First-principles data

Q: What does DFT-r2SCAN give for the titanium rhodium germanide TiRh<sub>3</sub>Ge<sub>2</sub> in P6<sub>3</sub>/mmc?
A: The free-carrier plasma frequency is 3.25 eV, the √⟨v_F²⟩ is 3.74 ×10⁵ m/s, the product of electrical resistivity ρ and carrier mean free path λ is 19.2 ×10⁻¹⁶ Ω m², the smallest principal plasma frequency is 1.93 eV, the maximum plasma frequency is 3.74 eV and the product of bulk resistivity and mean free path (ρ<sub>0λ</sub>) along the optimal axis is 15.1 ×10⁻¹⁶ Ω m².

Task: estimate the DFT-r2SCAN result for the strontium calcium aluminum oxide SrCa<sub>2</sub>AlO in P4/mmm.
Answer: free-carrier plasma frequency 3.03 eV, √⟨v_F²⟩ 3.96 ×10⁵ m/s, product of electrical resistivity ρ and carrier mean free path λ 23.8 ×10⁻¹⁶ Ω m², smallest principal plasma frequency 1.64 eV, maximum plasma frequency 3.53 eV and product of bulk resistivity and mean free path (ρ<sub>0λ</sub>) along the optimal axis 17.2 ×10⁻¹⁶ Ω m²

Task: estimate the DFT-r2SCAN result for HfAu<sub>2</sub> intermetallic in I4/mmm.
Answer: free-carrier plasma frequency 3.26 eV, √⟨v_F²⟩ 4.59 ×10⁵ m/s, product of electrical resistivity ρ and carrier mean free path λ 24.3 ×10⁻¹⁶ Ω m², smallest principal plasma frequency 2.88 eV, maximum plasma frequency 3.43 eV and product of bulk resistivity and mean free path (ρ<sub>0λ</sub>) along the optimal axis 21.8 ×10⁻¹⁶ Ω m²

Task: estimate the DFT-r2SCAN result for Zn<sub>2</sub>Ga<sub>3</sub>Al<sub>4</sub> intermetallic in C2/m.
Answer: free-carrier plasma frequency 10.40 eV, √⟨v_F²⟩ 14.0 ×10⁵ m/s, product of electrical resistivity ρ and carrier mean free path λ 6.72 ×10⁻¹⁶ Ω m², smallest principal plasma frequency 10.09 eV, maximum plasma frequency 10.84 eV and product of bulk resistivity and mean free path (ρ<sub>0λ</sub>) along the optimal axis 6.18 ×10⁻¹⁶ Ω m²

Q: What does DFT-r2SCAN give for the barium cobalt ruthenium germanide BaCoRuGe<sub>2</sub> in I-4m2?
A: The free-carrier plasma frequency is 2.79 eV, the √⟨v_F²⟩ is 3.64 ×10⁵ m/s, the product of electrical resistivity ρ and carrier mean free path λ is 24.1 ×10⁻¹⁶ Ω m², the smallest principal plasma frequency is 2.33 eV, the maximum plasma frequency is 3.54 eV and the product of bulk resistivity and mean free path (ρ<sub>0λ</sub>) along the optimal axis is 15.4 ×10⁻¹⁶ Ω m².

Q: What does DFT-r2SCAN give for CuAgAu<sub>2</sub> intermetallic in P4/mmm?
A: The free-carrier plasma frequency is 8.35 eV, the √⟨v_F²⟩ is 12.6 ×10⁵ m/s, the product of electrical resistivity ρ and carrier mean free path λ is 9.09 ×10⁻¹⁶ Ω m², the smallest principal plasma frequency is 7.71 eV, the maximum plasma frequency is 8.65 eV and the product of bulk resistivity and mean free path (ρ<sub>0λ</sub>) along the optimal axis is 8.36 ×10⁻¹⁶ Ω m².

Q: What does DFT-r2SCAN give for Ti<sub>2</sub>TaPt intermetallic in Ama2?
A: The free-carrier plasma frequency is 3.32 eV, the √⟨v_F²⟩ is 3.12 ×10⁵ m/s, the product of electrical resistivity ρ and carrier mean free path λ is 14.7 ×10⁻¹⁶ Ω m², the smallest principal plasma frequency is 3.15 eV, the maximum plasma frequency is 3.56 eV and the product of bulk resistivity and mean free path (ρ<sub>0λ</sub>) along the optimal axis is 12.6 ×10⁻¹⁶ Ω m².

Task: estimate the DFT-r2SCAN result for CaCuZn intermetallic in Pnma.
Answer: free-carrier plasma frequency 4.89 eV, √⟨v_F²⟩ 5.88 ×10⁵ m/s, product of electrical resistivity ρ and carrier mean free path λ 13.0 ×10⁻¹⁶ Ω m², smallest principal plasma frequency 4.17 eV, maximum plasma frequency 5.97 eV and product of bulk resistivity and mean free path (ρ<sub>0λ</sub>) along the optimal axis 9.01 ×10⁻¹⁶ Ω m²